formula & space group & method & density of states within about 0.4 eV of the Fermi level [states/eV per atom] \\
\hline
CrFeNb$_{6}$V$_{4}$ & C2/m & vdW-DF2 & 1.390 \\